DFT results

| Crystal | Case | Theory | Remark | Result |
|---|---|---|---|---|
| non-crystalline In–Ga–Zn oxide with [In]:[Ga]:[Zn] = 10:1:1 | O atom (bonded to 4 In at 2.10 to 2.28 Å), defect-free, melt-quenched sample 6 | r2SCAN with semicore states | such values missed their lab check; a learned potential made the glass | ¹⁷O NMR quadrupolar coupling parameter C_Q -1.69 MHz |
| amorphous ternary oxide containing gallium and zinc in a mole ratio of 1 to 1 | O atom (bonded to 2 Ga and 1 Zn; 3.22 Å from the defect) at interstitial H (charge -1; as a hydroxyl; nearest metals Zn at 2.5 Å, Zn at 2.6 Å, Zn at 3.0 Å, Ga at 3.0 Å and Zn at 3.2 Å) | HSE06 on r2SCAN geometries | such values missed their lab check; a learned potential made the glass; metals trap two of the electrons | ¹⁷O NMR quadrupolar coupling parameter C_Q 4.37 MHz |
| non-crystalline In–Ga–Zn oxide with [In]:[Ga]:[Zn] = 3:2:1 | O atom (bonded to 2 In and 1 Ga at 1.86 to 2.18 Å), defect-free, melt-quenched sample 5 | r2SCAN with semicore states | such values missed their lab check; a learned potential made the glass | ¹⁷O NMR quadrupolar coupling parameter C_Q 2.86 MHz |
| non-crystalline InGaZnO4 formed by cooling at 3 kelvin per picosecond | O atom (bonded to 2 Ga and 1 Zn; 3.77 Å from the defect) at interstitial H (charge -1; as a hydroxyl; nearest metals Zn at 2.5 Å, In at 2.6 Å, In at 2.7 Å, In at 2.7 Å and In at 2.7 Å) | DFT (r2SCAN) | such values missed their lab check; a learned potential made the glass; metals trap two of the electrons, and in HSE06 such forms are almost never as stable as charge +1; includes a lasting rearrangement of the glass | ¹⁷O NMR quadrupolar coupling parameter C_Q 3.97 MHz; quadrupolar asymmetry 0.67 |
| non-crystalline In–Ga–Zn oxide with [In]:[Ga]:[Zn] = 3:1:1 | O atom (bonded to 3 In and 1 Zn; 3.98 Å from the defect) at interstitial H (charge +1; as a hydroxyl; nearest metals Zn at 2.4 Å, In at 2.6 Å, In at 2.7 Å, In at 2.8 Å and In at 3.4 Å) | LAK on r2SCAN geometries | such values missed their lab check; a learned potential made the glass | ¹⁷O NMR quadrupolar coupling parameter C_Q -1.89 MHz |
| amorphous ternary oxide containing gallium and zinc in a mole ratio of 5 to 1 | O atom (bonded to 3 Ga at 1.80 to 1.93 Å), defect-free, melt-quenched sample 4 | r2SCAN with semicore states | such values missed their lab check; a learned potential made the glass | ¹⁷O NMR quadrupolar coupling parameter C_Q 6.07 MHz |
| amorphous ternary oxide containing indium and gallium in a mole ratio of 2 to 1 | O atom (bonded to 3 In and 1 Ga; 3.57 Å from the defect) at an O vacancy (charge +2; the missing O was bonded to 3 In; nearest metals In at 1.8 Å, In at 2.1 Å, In at 2.5 Å, In at 3.3 Å and Ga at 3.3 Å) | HSE06 on r2SCAN geometries | such values missed their lab check; a learned potential made the glass; includes a lasting rearrangement of the glass | ¹⁷O NMR quadrupolar coupling parameter C_Q 1.16 MHz |
| amorphous ternary oxide containing gallium and zinc in a mole ratio of 1 to 2 | O atom (bonded to 1 Ga and 3 Zn; 2.89 Å from the defect) at an O vacancy (charge +2; the missing O was bonded to 1 Ga and 3 Zn; nearest metals Zn at 2.3 Å, Zn at 2.8 Å, Zn at 3.3 Å, Zn at 3.3 Å and Zn at 3.6 Å) | HSE06 on r2SCAN geometries | such values missed their lab check; a learned potential made the glass; includes a lasting rearrangement of the glass | ¹⁷O NMR quadrupolar coupling parameter C_Q 2.69 MHz |
| amorphous In-Ga oxide (In:Ga = 1:5) | O atom (bonded to 2 In and 2 Ga at 1.88 to 2.31 Å), defect-free, quenched sample 7 | LAK on r2SCAN geometries | such values missed their lab check; a learned potential made the glass | ¹⁷O NMR quadrupolar coupling parameter C_Q -2.05 MHz |
| amorphous ternary oxide containing gallium and zinc in a mole ratio of 2 to 1 | O atom (bonded to 1 Ga and 2 Zn; 2.99 Å from the defect) at an O vacancy holding one H (charge -1; as H on metal; the missing O was bonded to 2 Ga and 1 Zn; nearest metals Ga at 1.6 Å, Zn at 1.8 Å, Ga at 3.1 Å, Zn at 3.4 Å and Ga at 3.5 Å) | DFT (r2SCAN) | such values missed their lab check; a learned potential made the glass; metals trap two of the electrons | ¹⁷O NMR quadrupolar coupling parameter C_Q 5.03 MHz; quadrupolar asymmetry 0.42 |
| amorphous ternary oxide containing indium and zinc in a mole ratio of 2 to 1 | O atom (bonded to 3 In and 1 Zn; 3.90 Å from the defect) at interstitial H (charge +1; as a hydroxyl; nearest metals In at 2.7 Å, In at 2.8 Å, Zn at 2.8 Å, In at 2.9 Å and In at 3.1 Å) | HSE06 on r2SCAN geometries | such values missed their lab check; a learned potential made the glass; the sign means little, as η is near 1 | ¹⁷O NMR quadrupolar coupling parameter C_Q -1.56 MHz |
| non-crystalline In–Ga–Zn oxide with [In]:[Ga]:[Zn] = 5:1:6 | O atom (neighbours Zn at 1.90 Å (which has 3 O), Zn at 1.91 Å (3 O), Zn at 1.98 Å (5 O), In at 2.23 Å (5 O); 3.08 Å from the defect) at an O vacancy (charge +2; the missing O was bonded to 4 Zn; nearest metals Zn at 2.5 Å, Zn at 2.6 Å, Zn at 2.6 Å, Zn at 2.9 Å and Zn at 3.0 Å) | DFT (r2SCAN) | such values missed their lab check; a learned potential made the glass; the sign means little, as η is near 1 | ¹⁷O NMR quadrupolar coupling parameter C_Q 1.78 MHz; quadrupolar asymmetry 0.86 |
| non-crystalline In–Ga–Zn oxide with [In]:[Ga]:[Zn] = 3:1:2 | O atom (bonded to 1 Ga and 3 Zn; 3.06 Å from the defect) at an O vacancy holding two H (charge 0; as two H on metals; the missing O was bonded to 2 In, 1 Ga and 1 Zn; nearest metals In at 2.0 Å, In at 2.2 Å, Ga at 2.3 Å, Zn at 2.8 Å and Ga at 3.3 Å) | LAK on r2SCAN geometries | such values missed their lab check; a learned potential made the glass; includes a lasting rearrangement of the glass | ¹⁷O NMR quadrupolar coupling parameter C_Q -2.46 MHz |
| amorphous In-Ga-Zn oxide (In:Ga:Zn = 2:3:1) | O atom (bonded to 2 In and 2 Ga at 1.84 to 2.29 Å), defect-free, quenched sample 6 | LAK on r2SCAN geometries | such values missed their lab check; a learned potential made the glass | ¹⁷O NMR quadrupolar coupling parameter C_Q 3.71 MHz |
| non-crystalline In–Ga–Zn oxide with [In]:[Ga]:[Zn] = 4:2:3 | O atom (bonded to 1 In and 2 Zn; to 2 In and 2 Zn without the defect; 2.71 Å from the defect) at an O vacancy with one H 3.5 Å away (charge -1; as H on metal; the missing O was bonded to 3 In and 1 Zn; the metals nearest to the vacant site are In at 1.9 Å, In at 2.2 Å, In at 2.2 Å, In at 2.4 Å and Zn at 2.9 Å) | DFT (r2SCAN) | such values missed their lab check; a learned potential made the glass; it may ionize in a larger cell; metals trap two of the electrons, and in HSE06 such forms are almost never as stable as charge +1 | ¹⁷O NMR quadrupolar coupling parameter C_Q 3.84 MHz; quadrupolar asymmetry 0.84 |
| amorphous Ga2O3 (a-Ga2O3) | O atom (bonded to 3 Ga at 1.86 to 1.89 Å), defect-free, melt-quenched sample 8 | LAK on r2SCAN geometries | such values missed their lab check; a learned potential made the glass | ¹⁷O NMR quadrupolar coupling parameter C_Q 5.31 MHz |
| non-crystalline In–Ga–Zn oxide with [In]:[Ga]:[Zn] = 1:3:6 | O atom (bonded to 1 Ga and 3 Zn; 3.05 Å from the defect) at an O vacancy (charge 0; the missing O was bonded to 1 In, 1 Ga and 2 Zn; nearest metals Zn at 1.6 Å, Zn at 1.7 Å, In at 2.2 Å, Ga at 2.4 Å and Zn at 2.8 Å) | DFT (r2SCAN) | such values missed their lab check; a learned potential made the glass | ¹⁷O NMR quadrupolar coupling parameter C_Q 3.64 MHz; quadrupolar asymmetry 0.78 |
| amorphous ternary oxide containing gallium and zinc in a mole ratio of 1 to 5 | O atom (bonded to 4 Zn at 1.92 to 2.04 Å), defect-free, melt-quenched sample 5 | LAK on r2SCAN geometries | such values missed their lab check; a learned potential made the glass | ¹⁷O NMR quadrupolar coupling parameter C_Q 2.87 MHz |
| non-crystalline In–Ga–Zn oxide with [In]:[Ga]:[Zn] = 1:4:1 | O atom (bonded to 2 Ga and 1 Zn at 1.87 to 2.00 Å), defect-free, melt-quenched sample 4 | LAK on r2SCAN geometries | such values missed their lab check; a learned potential made the glass | ¹⁷O NMR quadrupolar coupling parameter C_Q 4.90 MHz |
| amorphous ternary oxide containing indium and gallium in a mole ratio of 3 to 1 | O atom (bonded to 4 In at 2.08 to 2.31 Å), defect-free, melt-quenched sample 5 | r2SCAN with semicore states | such values missed their lab check; a learned potential made the glass | ¹⁷O NMR quadrupolar coupling parameter C_Q -1.51 MHz |
| amorphous ternary oxide containing indium and zinc in a mole ratio of 1 to 2 | O atom (bonded to 3 In and 2 Zn at 2.06 to 2.44 Å), defect-free, melt-quenched sample 7 | LAK on r2SCAN geometries | such values missed their lab check; a learned potential made the glass | ¹⁷O NMR quadrupolar coupling parameter C_Q 1.18 MHz |
| amorphous ternary oxide containing indium and zinc in a mole ratio of 5 to 1 | O atom (bonded to 3 In; 2.88 Å from the defect) at interstitial H (charge +1; as a hydroxyl; nearest metals In at 2.5 Å, In at 2.6 Å, In at 2.7 Å, In at 2.8 Å and Zn at 2.9 Å) | LAK on r2SCAN geometries | such values missed their lab check; a learned potential made the glass | ¹⁷O NMR quadrupolar coupling parameter C_Q 4.68 MHz |
| amorphous In-Ga oxide (In:Ga = 1:2) | O atom (bonded to 1 In and 2 Ga; 3.72 Å from the defect) at interstitial H (charge -1; as H on metal; nearest metals Ga at 1.6 Å, Ga at 1.8 Å, Ga at 2.9 Å, Ga at 3.1 Å and In at 3.2 Å) | DFT (r2SCAN) | such values missed their lab check; a learned potential made the glass; usually not the lowest form at this charge; includes a lasting rearrangement of the glass | ¹⁷O NMR quadrupolar coupling parameter C_Q 4.16 MHz; quadrupolar asymmetry 0.88 |
| non-crystalline In–Ga–Zn oxide with [In]:[Ga]:[Zn] = 1:2:1 | O atom (bonded to 2 Ga and 1 Zn; 3.33 Å from the defect) at interstitial H (charge +1; as a hydroxyl; nearest metals Ga at 2.5 Å, Ga at 2.5 Å, Zn at 2.9 Å, In at 3.0 Å and In at 4.0 Å) | HSE06 on r2SCAN geometries | such values missed their lab check; a learned potential made the glass; includes a lasting rearrangement of the glass; the sign means little, as η is near 1 | ¹⁷O NMR quadrupolar coupling parameter C_Q -5.08 MHz |